DFT results

PBE+D3(BJ) gives a (10-10)-oriented wurtzite AlAs surface in #186 (thickness t = 13.8 Å) a calculated lowest direct band-gap energy E_dir of 1.750 eV. When bulk AlAs (zinc blende, F-43m) is measured, the smallest direct gap is 3.03 eV (300 K).
HSE06@PBE gives a sheet of SnSeS in P1 (1 layer) a calculated lowest direct band-gap energy E_dir of 2.122 eV.
HSE06@PBE gives a (0 0 1)-oriented rock-salt MgS surface (thickness t = 12.9 Å) a calculated lowest direct band-gap energy E_dir of 4.235 eV.
HSE06@PBE gives the (11-20) surface of Na3LiS4 in P-6m2 (8.6 Å film) a calculated lowest direct band-gap energy E_dir of 2.379 eV.
HSE06@PBE gives a free-standing 2D crystal of WMoTe4 in #8 (layer count 4) a calculated lowest direct band-gap energy E_dir of 1.363 eV.
HSE06@PBE gives MgCdO2 in #123 a calculated lowest direct band-gap energy E_dir of 3.413 eV.
DFT (LDA) gives the (0001) surface of SnGe in R-3m (21.2 Å film, hydrogen-capped) (remark: doubtful: the gap is so narrow that the bands may be crossed or inverted) a calculated lowest direct band-gap energy E_dir of 0.020 eV.
DFT-PBEsol gives the (101) surface of RbInTe2 in I4/mcm (5.6 Å film) a calculated lowest direct band-gap energy E_dir of 2.041 eV.
TPSS gives a free-standing 2D crystal of Hf2ZrS6 in #12 (layer count 2) a calculated lowest direct band-gap energy E_dir of 1.278 eV.
HSE06@PBE gives the (11-20) surface of Zn3SSe2 in P3m1 (8.0 Å film) a calculated lowest direct band-gap energy E_dir of 2.992 eV.
PBE0@PBE gives MgZn2SeTe2 in Imm2 a calculated lowest direct band-gap energy E_dir of 2.777 eV.
DFT-PBEsol predicts that Pb4SnS2Te3 in #166 has a calculated lowest direct band-gap energy E_dir of 0.222 eV.